Computed values

CsMnCl3 (R-3m)
functional: r2SCAN+U+rVV10
total magnetic moment per atom: 0.00 Bohr magnetons per atom

Li3NbS4 (P-43m)
functional: HSE06
calculated bandgap energy: 3.80 eV

body-centered cubic Ag3PO4
functional: DD-RSH-CAM
bandgap calculated with the DD-RSH-CAM functional: 3.15 eV

AgCd2GaTe2S2 (Fmm2)
functional: r2SCAN+rVV10
calculated bandgap energy: 1.02 eV

Zr4ZnGa3(001) (Pmm2)
functional: r2SCAN
specific surface energy: 1.49 J/m²

Ti4TaMo(110) (C2/m)
functional: r2SCAN
specific surface energy: 2.15 J/m²

PdTe5(001) (P2/m)
functional: RPBE
ΔE_H (RPBE): 0.63 eV
ΔE_OOH* (RPBE): 4.333 eV
DFT-RPBE adsorption energy of atomic hydrogen minus that of OOH: -3.70 eV

CaAg (Pm-3m)
functional: r2SCAN
ρ: 4.91 g/cc
energy relative to competing phases: 30 meV/atom
cohesive energy: 2.75 eV atom⁻¹
density of states at the Fermi level: 0.78 per eV per atom

K2Th2Se5(130) (Cmcm)
functional: r2SCAN+rVV10
specific surface energy: 0.58 J/m²

BaCrF5(001) (P212121)
functional: r2SCAN+rVV10
electron affinity (semilocal DFT): 1.98 eV
E_vac − E_VBM (semilocal DFT): 5.52 eV

MoSe2 (P63/mmc)
functional: HSE06+D3
calculated bandgap energy: 1.22 eV
observed: band gap = 1.09 eV

Y2Ir (Pnma)
functional: r2SCAN
mean atomic volume: 24.5 Å³/atom

KSCN (Pbcm), (010) surface
functional: r2SCAN+rVV10
specific surface energy: 0.30 J/m²

Li8As2Se (Immm)
functional: r2SCAN+rVV10
ρ: 2.81 g/cc
energy relative to competing phases: 35 meV/atom
cohesive energy: 2.93 eV atom⁻¹

Hg3SeS2 (Cc)
functional: TASK
calculated E_g^dir − E_g (TASK): 0.00 eV

Th2Pd2Sb (P4/mbm)
functional: r2SCAN
bulk modulus B_0: 110 GPa